MoRu7 (space group P-6m2), (20-21) face by r²SCAN -> specific surface energy 3.13 J/m^2
brownmillerite (Ca2FeAlO5), (1 1 0) face by r²SCAN (remark: may be polar) -> specific surface energy 1.37 J/m^2
BaSrCaMoO6 (space group F-43m), (2 1 0) face by r²SCAN -> specific surface energy 0.98 J/m^2
antiperovskite Co3InN, (1 0 0) face by r²SCAN -> specific surface energy 1.35 J/m^2
CaB2C6 (space group P6/mmm), (0001) face by r²SCAN -> specific surface energy 0.84 J/m^2
CaAu3Si (space group P4/nmm), (2 0 1) face by r²SCAN -> specific surface energy 0.73 J/m^2
ordered Ge0.125Si0.875 (space group P1), (1 1 0) face by r²SCAN (remark: may be polar) -> specific surface energy 1.61 J/m^2
Bi2O2(SO4) (space group C2/c), (101) surface by r²SCAN -> specific surface energy 0.47 J/m^2
CoC5H5O4NS·3H2O (space group P21), (100) surface by r²SCAN+rVV10 -> specific surface energy 0.27 J/m^2
SiClF3 (space group Cmc21), (010) surface by r²SCAN+rVV10 -> specific surface energy 0.09 J/m^2
dolomite-type BaTi(BO3)2 (space group R-3), (10-17) face by r²SCAN -> specific surface energy 0.68 J/m^2
CuPS3 (space group P42/mnm), (1 1 2) face by r²SCAN+rVV10 -> specific surface energy 0.39 J/m^2
MgAu7Al2 (space group I4/mmm), (103) surface by r²SCAN -> specific surface energy 0.94 J/m^2
NdPt2In7 (space group I4/mmm), (1 0 1) face by r²SCAN+rVV10 -> specific surface energy 1.16 J/m^2
Ta3AlC (space group Pm-3m), (1 1 0) face by r²SCAN (remark: perhaps lowered by a distortion) -> specific surface energy 2.00 J/m^2
B2 ScIr, (1 0 0) face by r²SCAN -> specific surface energy 2.29 J/m^2